First-principles data

the aqueous equilibrium [VO2Cl(OH)]⁻ ⇌ [VO3Cl]²⁻ + H⁺
functional: ωB97M-V/SMD//B3LYP-D4 with 12 explicit outer waters plus a DLPNO-CCSD(T) correction found without them
remark: the same calculation in ωB97M-V/SMD missed its lab check; the method's mean absolute error on like measurements is 1.9 log units; a large T1 diagnostic
acidity constant pK_a at 25 °C: 8.0

free-standing (101) slab of polar orthorhombic (Pca21) ZrO₂ with 8 cation layers, polarization along c, HCl adsorbed on both sides, 3 per side per 37 Å² surface cell
functional: r²SCAN+rVV10
remark: not checked against measurements; it may have no barrier to the lower form; only metastable
mean bond length of Cl bound to 1 cation (at the polarization's negative face): 2.48 Å
mean Bader charge of Cl bound to 1 cation (at the polarization's negative face): -0.66 e
average bond length of 2-fold coordinated Cl at the negative polar surface: 2.61 Å
Bader charge averaged over Cl atoms bound to 2 cations on the face with negative polarization charge: -0.67 e
average bond length of 3-fold coordinated O at the negative polar surface: 2.11 Å
Bader charge averaged over O atoms bound to 3 cations on the face with negative polarization charge: -1.31 e

β-Si₃N₄(0001) with 6.0 NH₂/nm² and 6.0 NH/nm², band of the twist of NH2 bonded to two Si (mixed with the Mo-N stretch of N bonded to Mo and Si; Si-N stretch of N bonded to Mo and Si; the lower in wavenumber of 2 such; one mode per cell) at the reacting site after the step N-MoF5* + N2H4 → N-MoF4(NHNH2)* + HF (earlier: MoF6 binds at N-H and loses F as HF; one surface proton had also moved), cell area 1.5 nm²
functional: DFT (PBEsol)
remark: not checked against measurements; the product may have lower forms
out-of-plane IR intensity per cell: 180 km/mol

tungsten/molybdenum/tungsten junction (all body-centered cubic, (110) interfaces, 4 atomic layers of molybdenum), bottom layer first, strain at most 0.4%, close-packed rows parallel
functional: DFT (r2SCAN)
remark: an idealized interface
σ_Bader(W, bottom): -0.7 e/nm²
σ_Bader(Mo): 1.3 e/nm²
areal Bader charge density of the top W: -0.7 e/nm²

amorphous indium gallium zinc oxide (In:Ga:Zn = 1:4:1 in atomic ratio) with interstitial oxygen, at a site where it rests at charge 0 as a peroxide ion, with O bonded to Ga at 1.85 Å, and O bonded to Ga at 1.87 Å, Ga at 2.26 Å
functional: hybrid DFT (HSE06)
remark: a learned potential made the glass; not checked against measurements, and a related check on crystals missed; a single hole may be bound too weakly; one site in one model; includes a lasting rearrangement of the glass; a lower form of another sort isn't counted
(0/−) charge transition level below the CBM: 0.86 eV
(−/2−) charge transition level below the CBM: 1.99 eV
(0/−) charge transition level above the VBM: 1.96 eV
(−/2−) charge transition level above the VBM: 0.83 eV

gas-phase electron-impact dissociative ionization Rh(C₂H₄) + e⁻ → Rh⁺ + C₂H₄ + 2e⁻
functional: CCSD(T)//ωB97X-D3(BJ)
remark: not checked against measurements; an atom's spin-orbit lowering may be too small
thermodynamic energy threshold E_thr at 0 K: 9.22 eV

gas-phase dissociative ionization e⁻ + SiMe3(O2CH) → SiMe2(O2CH)⁺ + CH3 + 2 e⁻
functional: CCSD(T)//ωB97X-D3(BJ)
remark: not checked against measurements
thermodynamic energy threshold E_thr at 0 K: 9.68 eV

model native oxide of Cu: Cu₂O(100), bridging OH coverage 5.6 per nm², reaction Hf(NMe2)4 → Hf(NMe2)3* + NMe2* (Hf(NMe2)4 = tetrakis(dimethylamido)hafnium) at a full inhibitor layer of acetylacetone (enol) (bound by Hacac + OH* → C5H7O2* + H2O; 2.8 per nm²), 1.43 nm² supercell
functional: r²SCAN+rVV10
remark: an unconfirmed saddle
TS bond length of the reacting Hf–O pair: 2.27 Å
TS bond length of the reacting N–Cu pair: 2.89 Å
TS bond length of the reacting Hf–N pair: 2.25 Å

a-SiO₂ with free OH at 1.4 per nm², ligand transfer O* + SO2Cl2 → O-SO2Cl* + Cl*, which hands Cl to a top Si atom (originally bonded to 4 O), 1.45 nm² surface cell
functional: rev-vdW-DF2//r²SCAN+rVV10
remark: not checked against measurements; one patch of a glass that a learned potential made; the site is in a strained three-membered ring; the surface is metastable, as it has a lower form
activation energy Ea, referenced to the adsorbed state: 2.04 eV
saddle-point energy relative to the separated reactants: 1.51 eV
Eb,rev: 2.66 eV
overall barrier (largest rise from any state to a later one): 2.04 eV

InP (indium(III) phosphide) in F-43m, strained along the (110) plane normal, no lateral cell relaxation
functional: DFT (r2SCAN)
longitudinal stiffness coefficient in the linear elastic regime: 121 GPa

a-Al₂SiO₅, one H2O molecule, lowest-energy interstitial site of one cell, centre 2.22 Å from the nearest pristine host atom, shortest contact with the host H···O 1.71 Å
functional: r²SCAN on r²SCAN+rVV10 geometries
remark: not checked against measurements; a learned potential made the glass; for the intact gas, which may also react with the glass
E(host + dissolved gas) − E(host) − E(free gas): -1.00 eV

mixed OH- and H-terminated Ge(100)-(2×1), one of each on every dimer, OH all on one side of the dimer row, reaction O-H* + GaMe3 → O-GaMe2* + CH4 (first ligand exchange), 1.28 nm² surface cell
functional: r²SCAN+rVV10
zero-point energy correction to the activation energy from the adsorbed state: -0.10 eV
ZPE contribution to the saddle-point energy relative to the separated reactants: -0.05 eV
ZPE correction to the adsorption energy of the unreacted adsorbed state: 0.05 eV
ΔZPE of reaction (separated reactants → separated products): 0.03 eV

gaseous Fe(C6H6)(C4H6), C4H6: butadiene
functional: PBE0-D3(BJ)
shortest center-to-ligand Fe-C distance: 1.989 Å
maximum Fe-C distance between the central atom and its ligands: 2.081 Å
IAO atomic charge at the Fe center: 0.75 e
QTAIM charge on the central Fe: 0.76 e

EtSH adsorbed on Si(100)-(2×1), with one Cl on each dimer atom, non-dissociative adsorption, θ = 0.85 nm⁻²
functional: r²SCAN+rVV10
nearest nonbonded approach of adsorbate H to surface Cl: 2.85 Å

monoclinic HfO₂(-111) hydroxylated to 2.3 bridged and 2.3 terminal OH groups/nm², O atom (bonded to Ru; one of 2 alike) of intact adsorbed RuO4, coverage = 0.76/nm2
functional: HSE06 ΔSCF on r²SCAN+rVV10 geometries
remark: not checked against measurements; less sure, as electrons probably drifted into a level that the hole pulls down
O 1s core-level shift (CLS) from the line of O bound to Ru in gas-phase RuO₄: -2.98 eV

solid Co(C12H13)2 (C12H13 has SMILES Cc1cc2c(C)ccc(C)[c-]2c1), molecular solid, space group: P-1, formula units per primitive cell: 1
functional: PBE0-D4//rev-vdW-DF2
remark: the same calculation in rev-vdW-DF2 missed its lab check on differences between like compounds
electronic energy change on sublimation (no vibrational terms): 109.8 kJ mol⁻¹
subl. enthalpy (298 K, ΔE_static − 2RT approximation): 104.9 kJ mol⁻¹
change in D4 dispersion energy on sublimation (static, gas minus crystal): 126.9 kJ mol⁻¹

Ni/Si-terminated NiSi(111) with one Ni atom 0.5 Å below the surface replaced by Cu, axes chosen so that b < a < c
functional: rev-vdW-DF2
remark: this method missed its lab check on pure metals
energy to replace one nickel atom with copper, using solid copper and ferromagnetic solid nickel as reservoirs: 0.70 eV
segregation energy ΔE_seg referenced to a like site 4.0 Å beneath the surface (negative values favour this site): -0.55 eV

fluorine-on-oxygen substitutional defect in InGaZnO₄ (amorphous), on O site, pre-defect bond distances 1.91 Å to Ga and 2.14/2.26/2.33 Å to In
functional: DFT (r2SCAN)
remark: a learned potential made the glass; not checked against measurements; one site in one model
reaction energy for filling the oxygen vacancy with ½F₂ (charge state 0 → +1, Fermi level at the CBM, negative if favorable): -5.40 eV
reaction energy for filling the oxygen vacancy with ½F₂ (charge state +2 → +1, Fermi level at the CBM, negative if favorable): -4.86 eV

vacancy-compensated Sc-doped ZrO₂ in the antipolar Pbca structure, 6.25% Sc on cation sites, 1.56% V_O on O sites, on a (001) polar-phase template at -1% epitaxial strain, in its own energetically favored orientation, one Zr₃₀Sc₂O₆₃ quasirandom configuration
functional: DFT (PBEsol)
remark: not checked against measurements
shortest edge length of the pseudo-cubic unit cell: 4.999 Å
pseudocubic lattice parameter bpc, with apc ≤ bpc ≤ cpc: 5.107 Å
maximum pseudocubic lattice parameter: 5.194 Å

adsorbed silver cluster of 6 atoms on the clean Ti-terminated TiN(111) surface, no chemical reaction with the support
functional: r²SCAN+rVV10
remark: this method missed its lab check; a larger cell may hold a lower, longer shape; the slab's magnetism may be an artefact
energy of the heaped or upright form less the flat-lying form: 1.11 eV

A-lanthana, point defect C_O, ground-state structure at each charge state q
functional: hybrid DFT (HSE06)
remark: not checked against measurements
charge-state -2 relaxation volume, Fermi level pinned to the valence band edge: 12.7 Å³
relaxation volume in charge state -2 with the Fermi level at the conduction band minimum: 11.0 Å³
sensitivity of the defect formation energy to biaxial tensile strain in the (001) plane, charge state -2, electron chemical potential at the VBM: -87 meV/%
∂E_form/∂ε for [100] uniaxial loading with free lateral relaxation, tensile strain positive, charge -2, Fermi energy at the VBM: -15 meV/%

(0001)-oriented α-Al₂O₃ with its surface hydroxylated to 15.3 bridging OH per nm², Si atom (in SiH3; bonded to 3 H, and to O of the surface) of the adsorbed product of the step O-H* + Si2H6 → O-SiH3* + SiH4, coverage = 0.73/nm2
functional: r²SCAN ΔSCF on r²SCAN+rVV10 geometries
remark: not checked against measurements; the product may have lower forms
ΔBE(Si 2p3/2) vs. Si bonded to 3 H and Si in Si₂H₆(g): -0.99 eV
initial-state Si 2p3/2 CLS vs. Si with 3 H and one Si as nearest neighbors in Si₂H₆ vapor: -0.35 eV
final-state contribution to the Si 2p3/2 core-level shift relative to Si bonded to 3 H and Si in gas-phase Si₂H₆: -0.64 eV

In-doped wurtzite AlN with In on 25% of cation sites, confined to alternate (0001) planes, no external stress, supercell composition Al₃₆In₁₂N₄₈
functional: hybrid DFT (HSE06)
static relative permittivity εr normal to c at constant strain: 8.68
static relative permittivity εr along c at constant strain: 9.60

substitutional hydrogen on an oxygen site, H_O, in amorphous indium gallium zinc oxide (In:Ga:Zn = 1:2:1)
functional: DFT (r2SCAN)
remark: a learned potential made the glass; not checked against measurements
standard deviation of the per-H reaction energy for H uptake by the vacancy from H₂ gas across sites, charge state 0 when empty, +1 when filled, EF at the conduction band minimum: 0.30 eV
standard deviation of the per-H reaction energy for H uptake by the vacancy from H₂ gas across sites, charge state +2 when empty, +1 when filled, EF at the conduction band minimum: 0.53 eV